Computed values

[LAK on r2SCAN geometries] InGaZnO4 in the amorphous phase, Zn atom (neighbours O at 1.92, 1.93 and 2.02 Å; H at 1.87 Å; nearest metal Ga at 2.93 Å; 1.87 Å from the defect) at an O vacancy holding one H (charge +1; as H on metal; the missing O was bonded to 2 In and 2 Zn; nearest metals Zn at 1.9 Å, In at 2.0 Å, In at 2.4 Å, Zn at 2.5 Å and Zn at 3.8 Å) (remark: such values missed their lab check; a learned potential made the glass; the sign means little, as η is near 1): nuclear quadrupole coupling constant C_Q of ⁶⁷Zn = -27.9 MHz, η_Q = 0.96